Q: What does PBEsol+DMFT give for tetragonal Mn3Fe3Pt2Ni2 [P4mm]?
A: The largest paramagnetic-state d-shell local moment at long times is 3.647 μ_B and the max. d-shell μ_inst is 3.788 μ_B.

Task: estimate the mBEEF result for trigonal NaMgCuF6(11-20) [P312] (10.3-Å-thick slab) (remark: doubtful: it includes the strain energy of another functional's geometry).
Answer: E_surf 0.83 J/m²

Task: estimate the HISS result for monoclinic Y2Al3Si2(100) [C2/m] (5.0-Å-thick slab) (remark: doubtful: it includes the strain energy of another functional's geometry).
Answer: E_surf 1.29 J/m²

Q: What does rVV10 give for Na(Ge) in rhombohedral GeAs2Te4 [R-3m] (1-in-4 replacement)?
A: The a is 4.210 Å, the unit-cell parameter c is 39.89 Å, the doped-site bond distance d_avg, averaged over the 6 nearest neighbours is 3.079 Å and the change in average atomic volume is -0.217 %.

Task: estimate the PBEsol result for a neutral Ar interstitial in Sr2NbO4 [I4/mmm] (35-atom cell).
Answer: near-Fermi-level density of states (DOS, window half-width ≈ 0.4 eV) 0.347 states/eV per atom

Task: estimate the HSE06 result for orthorhombic Cd2HgTe3 [Cmc21] (remark: doubtful: it includes the strain energy of another functional's geometry).
Answer: mixing enthalpy with respect to P63mc HgTe and P63mc CdTe 2.481 meV/atom

Q: What does HSE06 give for orthorhombic Th4N2Bi2SO [C222] (remark: doubtful: it includes the strain energy of another functional's geometry)?
A: The mixing enthalpy with respect to I-4m2 Th2NBiO and I-4m2 Th2NBiS is -25.58 meV/atom.

Q: What does HSEsol give for a sheet of YHBrI [R3m] (3 layers) (remark: doubtful)?
A: The ionization potential is 6.90 eV.

Task: estimate the TM result for Fe(Zn) (6-fold site) in cubic Hf3Zn3N [Fd-3m] (1-in-12 replacement) (remark: doubtful: it includes the strain energy of another functional's geometry).
Answer: ΔE_sub 0.56 eV

Task: estimate the vdW-DF3-opt1 result for the (010) surface of Nb5Ge [Cmmm] (13.5 Å film) (remark: doubtful: it includes the strain energy of another functional's geometry).
Answer: E_surf 2.78 J/m²

Task: estimate the PBEsol result for tetragonal LaRuCoB2(100) [I-4m2] (9.4-Å-thick slab).
Answer: E_vac − E_F 4.10 eV

Q: What does HISS give for tetragonal La2AlGe2 [P4/mbm]?
A: The near-Fermi-level density of states (DOS, window half-width ≈ 0.4 eV) is 0.390 states/eV per atom.

Q: What does optPBE-vdW give for a neutral Mg vacancy (site 2 of 2) in Mg3Ga2Si3N8 [P-4] (32-atom cell, from the pure elements) (remark: doubtful: it includes the strain energy of another functional's geometry)?
A: The defect formation energy is 6.17 eV.

Task: estimate the HSE06 result for monoclinic CsK5H4F2 [C2/m].
Answer: elastic Debye temperature θ_D 266.1 K

Task: estimate the mBEEF result for rhombohedral CoSi [R-3m].
Answer: near-Fermi-level density of states (DOS, window half-width ≈ 0.4 eV) 0.483 states/eV per atom, spin polarisation near the Fermi level -60.42 % and largest on-site spin moment 0.928 μ_B

Q: What does HSE06 give for orthorhombic In3SbTe2(100) [Immm] (4.3-Å-thick slab)?
A: The calculated bandgap energy is 0.00 eV.

Task: estimate the r2SCAN result for a (110) film of MnFe3PtPd (about 8 Å thick (on the ordered crystal's own axes), with Ni for the outermost Mn) (remark: doubtful: this method may have relaxed the cell to another structure than the given one).
Answer: E_vac − E_F 4.71 eV

Task: estimate the PBEsol result for Pb(Bi) in tetragonal Mg2InBi [P4/mmm] (1-in-8 replacement).
Answer: near-Fermi-level density of states (DOS, window half-width ≈ 0.4 eV) 0.390 states/eV per atom

Q: What does HSE06+D3(BJ) give for Bi substituting for Te in Sn3S3Se2Te [P1] (1 in 4)?
A: The ΔE_sub is 1.05 eV.

Task: estimate the r2SCAN+SOC result for orthorhombic Pt9Ge5As [Cmcm] (far configuration).
Answer: near-Fermi-level density of states (DOS, window half-width ≈ 0.4 eV) 0.379 states/eV per atom

Q: What does r2SCAN give for trigonal Fe2Co2PtNi(10-10) [P-3m1] (10.5-Å-thick slab) (remark: doubtful: it includes the strain energy of another functional's geometry)?
A: The E_surf is 2.23 J/m².

Task: estimate the r2SCAN+D3(BJ) result for orthorhombic Hg2ZnS3(100) [Cmc21] (6.0-Å-thick slab).
Answer: ionization potential 6.01 eV

Q: What does rVV10 give for Ta2Mo2SSe6I [Cm] (middle pair) (remark: doubtful: the average over energy may be far from the value at the Fermi level itself, and can even change the other way)?
A: The near-Fermi-level density of states (DOS, window half-width ≈ 0.4 eV) is 0.400 states/eV per atom.

Task: estimate the r2SCAN+SOC result for rhombohedral In2Ga2PSb3(11-20) [R-3m] (4.0-Å-thick slab).
Answer: E_vac − E_F 4.64 eV

Task: estimate the HSE06 result for the (100) surface of Sc2S2Se [Immm] (7.4 Å film).
Answer: mean NN distance 2.453 Å, film thickness measured between the outermost atomic centers 5.907 Å and shortest interatomic contact 2.349 Å

Q: What does r2SCAN give for tetragonal Mg2Ag2In(100) [P4/mbm] (7.5-Å-thick slab)?
A: The mean NN distance is 2.801 Å, the film thickness measured between the outermost atomic centers is 5.951 Å and the shortest interatomic contact is 2.757 Å.

Task: estimate the r2SCAN result for monoclinic CaCdC4N4S4 [C2].
Answer: mean bond length at the Ca site for 4-fold coordination 2.446 Å and mean bond length at the Cd site for 4-fold coordination 2.397 Å

Task: estimate the HSE12s result for monoclinic CaYLi2Pb2 [C2/m].
Answer: near-Fermi-level density of states (DOS, window half-width ≈ 0.4 eV) 0.343 states/eV per atom

Task: estimate the PET-OMat-S (machine-learned potential) result for monoclinic Hf8C2N3 [C2/m] (remark: without LO-TO splitting).
Answer: top zone-centre optical mode 666 1/cm

Q: What does optB86b-vdW give for tetragonal Hf2NbCN2(110) [I4mm] (11.2-Å-thick slab)?
A: The E_vac − E_F is 3.09 eV.

Q: What does HSE06 give for orthorhombic Ag2GeS2Te(100) [Imm2] (4.1-Å-thick slab)?
A: The ionization potential is 5.89 eV.

Task: estimate the r2SCAN+SOC result for orthorhombic Ag2SnGeTe4 [Fmm2].
Answer: near-Fermi-level density of states (DOS, window half-width ≈ 0.4 eV) 0.157 states/eV per atom